{"formula": "α-cristobalite SiO2(101) with 4.9 single silanols per nm²", "case": "reaction O-Al(NMe2)2* + H2O → O-Al(NMe2)(OH)* + HNMe2 (co-reactant's ligand exchange; following O-H* + Al(NMe2)3 → O-Al(NMe2)2* + HNMe2; the grafted Al is bonded to one O and one OH of the surface), 1.63 nm² cell", "xc": "r2SCAN+rVV10", "remark": "not checked against measurements; other bonds change too", "energy of the separated products relative to the separated reactants [eV]": -2.27}